We ran DFT (r2SCAN) on trigonal BaLi<sub>2</sub>MgO<sub>8</sub>P<sub>2</sub> [No. 147] and found that its in-plane (ab) hole effective mass is 3.7 mₑ and its effective hole mass along the crystallographic c axis is 8.3 mₑ.
When tetragonal AsF<sub>5</sub>ORb<sub>2</sub> [No. 107] is calculated with hybrid DFT (HSE06), the calculated band-gap energy is 5.50 eV.
When tetragonal HfMg<sub>4</sub>Pd<sub>15</sub> [No. 123] is calculated with DFT (r2SCAN), the V/N is 15.3 Å³ per atom.
We ran DFT (r2SCAN) on orthorhombic praseodymium monosilicide (PrSi) [No. 62] and found that its (ρλ)_max (worst transport axis) is 32.6 ×10⁻¹⁶ Ω m².